| Formula | Space group | Case | Method | Result |
|---|---|---|---|---|
| Hf<sub>3</sub>V<sub>4</sub>O<sub>16</sub> | P-1, no. 2 | - | r²SCAN+U | mean atomic volume 14.4 Å³ per atom |
| lithium niobite | P6<sub>3</sub>/mmc, no. 194 | temperature: 300, grain: 20 | Boltzmann equation in PET-MAD, on a structure that the potential relaxed and DFT didn't | ratio of coherences' conductivity κ<sub>C</sub> to total lattice thermal conductivity at 300 K (Boltzmann equation, machine-learned force field) 1.27 %; proportion of heat-carrying phonon scattering due to 4-phonon interactions at 300 K (Peierls-Boltzmann equation, machine-learning force field) 12.7 %; cutoff MFP giving half of the total lattice thermal conductivity at 300 K by the BTE with a machine-learned force field 16.8 nm; a-axis lattice thermal conductivity at 300 K (BTE, machine-learned potential) 17.83 W m-1 K-1; MLIP-BTE κ<sub>l</sub> ∥ b at 300 K 17.83 W m-1 K-1; lattice contribution to the c-axis thermal conductivity at 300 K from Boltzmann transport theory with a machine learning potential (MLP) 4.71 W m-1 K-1 |